{"formula": "clean Co(0001) surface versus an a-SiO₂ surface with 4.1 OH groups per nm²", "case": "initial uptake of (1-ethyl-1,4-cyclohexadiene)(ethylbenzene)ruthenium with no inhibitor, precursor gas at 10 Pa", "xc": "transition-state theory on optB88-vdW//r²SCAN+rVV10 (no better than guessing on published processes)", "remark": "r2SCAN+rVV10 missed its lab check on sticking probabilities; first steps on ideal surfaces, not a film's selectivity; one patch of a glass that a learned potential made; the reference surface relaxed to a lower form; the slab has a lower form; this approach missed its lab check on selectivity; uptake on Co(0001) may be too high; uptake on SiO2 is rough", "decadic logarithm of the uptake rate ratio r(Co(0001))/r(SiO₂) at 150 °C": 0.9}